AlIn2Ga2N5 (R-3m, #166) / LMBJ / me*: 0.21 mₑ
SnBaTe2 (R-3m, #166) / DFT (r2SCAN) / me*: 0.23 mₑ
AsSeCl (P3m1) / DFT (LDA) / me*: 0.26 mₑ
Ti2PbO5 (Pmmn, #59) / DFT (r2SCAN) (remark: doubtful) / me*: 1.48 mₑ
Al4InN5 (Imm2, #44) / DFT (r2SCAN) / me*: 0.31 mₑ
Ca2NaKI2Br4 (Amm2, #38) / DFT (r2SCAN) (remark: doubtful) / me*: 0.40 mₑ
AlCsH2 (Cmcm, #63) / TASK / me*: 0.29 mₑ
NbTaY2O8 (C2, #5) / DFT (LDA) (remark: doubtful) / me*: 2.01 mₑ
CuBTeSe (Cc) / DFT (r2SCAN) / me*: 0.43 mₑ
LuH2Se2Cl (P21/m) / DFT (LDA) (remark: doubtful: it relaxed to a cell whose proportions differ from the given one's by over 8%) / me*: 0.55 mₑ
TiPb2F8 (C2/m, #12) / vdW-DF-cx (remark: doubtful) / me*: 4.72 mₑ
CuIn3Cl4 (I-42m, #121) / mBEEF / me*: 0.85 mₑ
KClF6 (R-3, #148) / MGGAC (remark: doubtful) / me*: 3.30 mₑ
Cd3Be2SSe4 (Imm2, #44) / vdW-DF2 / me*: 0.13 mₑ
K2LaTlI6 (R3) / DFT-PBEsol (remark: doubtful) / me*: 2.06 mₑ
Zn2CdMg3Se6 (P1, #1) / DFT (r2SCAN) / me*: 0.17 mₑ
KCuC2 (P4/mmm) / SCAN / me*: 0.52 mₑ
InScS2 (R3m, #160) / DFT (r2SCAN) / me*: 0.36 mₑ
Cs3VO2S2 (Imm2) / EV93 / me*: 2.11 mₑ
Ag2In2Se3Te (C2) / AK13 / me*: 0.16 mₑ
CsRbCaI4 (I4mm) / DFT-PBEsol / me*: 0.58 mₑ
Sr6SSe3Te2 (C2/m, #12) / EV93 (remark: doubtful) / me*: 0.41 mₑ
LaSO3Cl (P21/m) / DFT-PBEsol (remark: doubtful) / me*: 7.16 mₑ
SnPbAgNaCl6 (R3, #146) / DFT (LDA) / me*: 1.01 mₑ